borophosphosilicate glass with three B and two P to 14 Si (modelled as Si28B6P4O75), one He atom, at one cell's bottleneck, in a ring of 4 Si, 1 B, 2 P and 7 O atoms, centred 2.03 Å from the nearest atom of the undisturbed glass, closest contact He to O 2.33 Å by PBE0-D3(BJ) on r2SCAN+rVV10 geometries (remark: not checked against measurements; the glass is a bond-switching model) → barrier to permeation (highest point of the easiest path through the glass, relative to the free gas) 0.35 eV, barrier to diffusion (highest point of the easiest path through the glass, relative to the lowest site) 0.40 eV
thermal-mode ALD Ir on Ir(211) (precursor: IrF6, co-reactant: CH3OH), doses: 10 Pa for 2 s then 100 Pa for 10 s, with 5 s purges by a mean-field microkinetic model on optB88-vdW//rev-vdW-DF2 (worse than guessing on published processes) (remark: this model missed its lab check; every site acts as a step edge in the model; no growth of Ir; that may be false, as this functional puts deposition too far uphill) → net Ir growth per cycle (100 °C) -0.10 atoms/nm²
free-standing (001) slab of monoclinic (P21/c) Hf0.5Zr0.5O2 with 6 cation layers, 1 HF adsorbed on each side of the slab per 27 Å² cell, alternating Hf and Zr cation planes by HSE06 on r2SCAN+rVV10 geometries (remark: this method missed its lab check; sensitive to the arrangement of H; the k-mesh can miss a band edge) → ionisation energy (from the bulk band edge, face with the higher vacuum level) 8.63 eV, ionisation energy (from the bulk band edge, face with the lower vacuum level) 8.52 eV
MgO, Co replacing Mg, net charge +1 e by r²SCAN → on-site force constant of Co (in any direction) 25.2 eV/Å²
polar orthorhombic (Pca21) HfO2 with Ce on 6.25% of the cation sites, (111) film at +1% biaxial strain, one quasi-random Hf30Ce2O64 cell, uniform polarization reversal with oxygen crossing the cation planes, through Pbcm by GGA-PBEsol (remark: the same calculation in r2SCAN+rVV10 missed its lab check; real films switch at far lower fields) → intrinsic coercive field from the path's steepest slope (forward) 17.9 MV/cm, intrinsic coercive field from the path's steepest slope (backward) 18.1 MV/cm
non-crystalline SiO2, reaction Si-O + NH3 → Si-NH2 + H-O of one molecule with one Si-O bond, breaking one 1.63 Å bond, chosen for its low saddle-point energy, between an attacked Si with 4 O ligands and a leaving O linking 2 Si at an angle of 143° by PBE0-D3(BJ) on r2SCAN+rVV10 geometries (remark: barely checked against measurements; a learned potential made the glass; other bonds change too; probably about 0.2 eV too low, to judge by coupled cluster on molecules; includes the molecule's move from another atom, where it may react more easily) → activation barrier (from the molecule's lowest state beside the bond) 0.96 eV
elementary step N2H4* → NH2NH* + H* on Mo(110) precovered with 1.7 cyclopentadienyl groups per nm², cell cross-section 1.75 nm^2 by harmonic transition-state theory on rev-vdW-DF2 (remark: this method missed its lab check on clean surfaces' barriers; any barrier to entering the layer is left out) → log10 of the reaction probability per collision from the gas (300 °C, if the layer doesn't block it) 0.0
adsorbed C2 on Ru(0001) with preadsorbed O at 7.9 atoms/nm², cell cross-section 1.02 nm^2 by r2SCAN+rVV10//rev-vdW-DF2 (remark: the same calculation in rev-vdW-DF2 missed its lab check on clean surfaces; the layer rearranges into a higher form than its reference, and a lower one may exist) → formation energy (against CH4(g) and H2(g)) 4.52 eV, change in adsorption energy from the clean surface (positive if weaker) 1.38 eV
the reaction AlHI2* → AlI2* + H* on Al-terminated Al3Ti(110) by rev-vdW-DF2 (remark: this method puts whole depositions too far uphill) → reaction energy (each species adsorbed separately) 0.01 eV
Si, Al in an interstitial position by r²SCAN → distance from the Al atom to its nearest neighbour, Si (charge +2) 2.46 Å
gas-phase ion-pair formation e⁻ + GaMe2(NMe3) → GaMe2⁻ + NMe3⁺ + e⁻ by PBE0-D3(BJ)//ωB97X-D3(BJ) (remark: not checked against measurements) → thermochemical threshold energy at 0 K 7.39 eV
the gas-phase ion-pair formation e⁻ + AlBr3(NCMe) → AlBr3⁻ + MeCN⁺ + e⁻, NCMe: acetonitrile by r2SCAN-D4//ωB97X-D3(BJ) (remark: not checked against measurements) → thermochemical threshold energy at 0 K 11.25 eV
amorphous Si-O-C network in which 9% of the atoms are C and none are H (model stoichiometry Si42C10O64), one Ne atom, most stable site in a single supercell, center 3.03 Å from the nearest unperturbed host atom, shortest guest–host distance d(Ne–O) = 3.04 Å by PBE0-D3(BJ) on r2SCAN+rVV10 geometries (remark: not checked against measurements; the glass is a bond-switching model) → solution energy (from the free gas, negative if bound) -0.08 eV
gaseous ScCl3(NHMe2), name: trichloro(dimethylamine)scandium by binary-encounter-Bethe (BEB) theory on Hartree-Fock orbitals with an ωB97M-V threshold (remark: not checked against measurements; Hartree-Fock's electronic state may differ from DFT's) → peak total electron-impact ionization cross section 19.6 Å², electron energy at the peak of the ionization cross section 74 eV
gas-phase TiCl(NH2)3 fragmenting into Ti(NH2)3 and atomic chlorine by ωB97M-V//ωB97X-D3(BJ) (remark: not checked against measurements) → bond dissociation energy at 0 K 4.38 eV
gaseous Si(vinyl)F, name: fluoro(vinyl)silicon by PBE0-D3(BJ)//ωB97X-D3(BJ) (remark: not checked against measurements) → vertical ionization energy 8.93 eV, adiabatic ionization energy 8.57 eV, vertical electron affinity 0.62 eV, adiabatic electron affinity 0.89 eV, anion vertical detachment energy 1.01 eV
the aqueous cleavage of the Si-N bond of Si(NHSiH3)2(OH)-NHSiH3 (a cluster model of silicon nitride) by HF with HCl, 3 further explicit waters, etchant at 1 mol/L, its parts already together, associative path by r2SCAN-D4/SMD//B3LYP-D4 (remark: this method missed its lab check; in ωB97M-V/SMD it lies below a neighboring minimum, so is no barrier from that side) → Gibbs energy of the second transition state relative to the separated reactants (H transfer, 25 °C) -20.8 kJ/mol
dissociation step *CH3NH → *CH3 + *NH on the (111) facet of Cu by harmonic transition-state theory on RPBE//rev-vdW-DF2 → log10 of the forward rate constant in s⁻¹ (200 °C) -5.1, log10 of the forward rate constant in s⁻¹ (300 °C) -1.9, log10 of the forward rate constant in s⁻¹ (400 °C) 0.3, log10 of the backward rate constant in s⁻¹ (300 °C, per site at unit coverages) 3.0
orthorhombic HfO2 in Pca21, #29, Hf monovacancy, charge -1, spin 1/2, about C1 symmetry, nucleus: O with 4 Hf at 2.14 to 2.29 Å, 2.48 Å from the atom with the most spin by r2SCAN on HSE06 geometries (remark: the state is in doubt; the electron may be partly the host's own; in a test radical the isotropic part was over 25% off the all-electron value) → isotropic ¹⁷O hyperfine coupling a -2.15 MHz, axial ¹⁷O hyperfine coupling b (A∥ = a + 2b) -5.27 MHz
the gas-phase dissociative ionization e⁻ + InF3(NHMe2) → InF3 + HNMe2⁺ + 2 e⁻ by PBE0-D3(BJ)//ωB97X-D3(BJ) (remark: not checked against measurements) → thermochemical threshold energy at 0 K 9.67 eV
Cu–Y pair (neutral atoms, isolated), zero of energy at infinitely separated atoms, lowest electronic state obtained by scalar-relativistic Hartree-Fock (remark: not checked against measurements) → interaction energy (0.25 Å apart) 11441.1 eV, interaction energy (0.3 Å apart) 7393.6 eV, interaction energy (0.35 Å apart) 4935.0 eV, interaction energy (0.4 Å apart) 3449.6 eV, interaction energy (0.45 Å apart) 2461.3 eV, interaction energy (0.5 Å apart) 1794.5 eV
gaseous CdO, name: cadmium monoxide by ωB97M-V//ωB97X-D3(BJ) (remark: spin-contaminated; not a one-electron transition, so may not be a spectrum's first strong band; the neutral has a lower form) → change in the anion's energy on relaxing from the neutral's geometry -0.01 eV
rhombohedral TaLiO3 in R3c, #161, LiNbO3 structure, sheared on the (0001) plane in the [1-100] direction, all other stresses zero by r²SCAN → strain energy (at 15.8% shear strain) 58.0 meV/atom, strain energy (at 17.5% shear strain) 66.8 meV/atom
GaN, interstitial N, charge +2, spin 1/2, about C1 symmetry, nucleus: N with 1 N at 1.18 Å and 2 Ga at 2.12 to 2.17 Å, part of the defect and with the most spin by HSE06 → isotropic ¹⁴N hyperfine coupling a 18.4 MHz, axial ¹⁴N hyperfine coupling b (A∥ = a + 2b) 31.7 MHz, quadrupole coupling eQVzz/h of ¹⁴N 4.66 MHz, field-gradient asymmetry η 0.09, net spin on the atom (in its Voronoi cell) 0.565 electrons, net s spin on the atom (in its PAW sphere) 0.013 electrons